Simulation summary

1. monoclinic Mo4SeS7 (space group Cm, No. 8), V_S⁰ (site 4 of 7), 24-atom cell, chemical potentials of the pure elements: r2SCAN+rVV10 (remark: doubtful: it includes the strain energy of another functional's geometry) defect formation enthalpy ΔH_f 3.31 eV
2. (110)-oriented B3 ZnO surface, film thickness 11.3 Å: DFT-r2SCAN mean NN distance 1.934 angstrom, slab thickness d between the centres of the outermost atoms 9.675 angstrom, min. internuclear distance 1.857 angstrom
3. (0001)-oriented dhcp Al surface, film thickness 7.1 Å: DFT-r2SCAN density of states within about 0.2 eV of the Fermi energy 0.338 states/eV per atom
4. (010)-oriented orthorhombic PdSi surface, film thickness 8.7 Å: DFT-PBEsol (remark: doubtful: it includes the strain energy of another functional's geometry) surface formation energy 1.54 J/m2
5. tetragonal PtMn (space group P4/mmm, No. 123): DFT-PBE magnetization M 2.20 μ_B/atom
6. GaSb (space group I-4m2), neutral Sb vacancy, under +3% of biaxial strain in the (001) plane, 32-atom cell, Ga-rich: DFT-PBEsol defect formation enthalpy ΔH_f 2.79 eV
7. monoclinic Pt2GeSi (space group P21/m, No. 11): DFT-PBE lowest zone-center optical phonon frequency (negative if imaginary) 32.50 cm^-1
8. (11-20)-oriented hexagonal BaAu2 surface (space group P6/mmm, No. 191), film thickness 7.2 Å: DFT-PBE (remark: doubtful: it includes the strain energy of another functional's geometry) surface formation energy 0.60 J/m2